Ir2SnP (space group P21/c)
functional: r2SCAN
elastic tensor component C44: 75.9 GPa
elastic tensor component C55: 76.4 GPa
elastic tensor component C66: 66.9 GPa
elastic tensor component C15: 9.2 GPa
elastic tensor component C25: 21.2 GPa
elastic tensor component C35: 11.9 GPa

Ni₃Rh₄Ir₂ (space group C2/m)
functional: r2SCAN
elastic tensor component C44: 170 GPa
elastic tensor component C55: 113 GPa
elastic tensor component C66: 167 GPa
elastic tensor component C15: 25.8 GPa
elastic tensor component C25: 5.7 GPa
elastic tensor component C35: -36.2 GPa

MnGa₂TeSe₃ (space group P1)
functional: r²SCAN+rVV10
elastic tensor component C11: 55.5 GPa
elastic tensor component C12: 26.9 GPa
elastic tensor component C13: 33.6 GPa
elastic tensor component C22: 55.3 GPa
elastic tensor component C23: 33.2 GPa
elastic tensor component C33: 57.9 GPa

Y₃CoGa₅ (space group P6̄2m)
functional: r2SCAN
elastic tensor component C11: 154 GPa
elastic tensor component C12: 45.8 GPa
elastic tensor component C13: 61.6 GPa
elastic tensor component C33: 168 GPa
elastic tensor component C44: 83.5 GPa

ordered Zr₀.₅Ti₀.₅Sb (space group P2₁)
functional: r2SCAN
elastic tensor component C46: 0.4 GPa

FeCr2O4 (space group I41/amd)
functional: r²SCAN+U
elastic tensor component C11: 302 GPa
elastic tensor component C12: 111 GPa
elastic tensor component C13: 158 GPa
elastic tensor component C33: 286 GPa
elastic tensor component C44: 93.2 GPa
elastic tensor component C66: 39.3 GPa

Hf₂Ti₄TaNb₂ (space group P1̄)
functional: r2SCAN
elastic tensor component C24: -3.5 GPa
elastic tensor component C25: -23.1 GPa
elastic tensor component C26: 3.7 GPa
elastic tensor component C34: 7.8 GPa
elastic tensor component C35: 2.5 GPa
elastic tensor component C36: -5.6 GPa

half-Heusler LaPdBi
functional: r²SCAN+rVV10
elastic tensor component C11: 142 GPa
elastic tensor component C12: 49.1 GPa
elastic tensor component C44: 30.9 GPa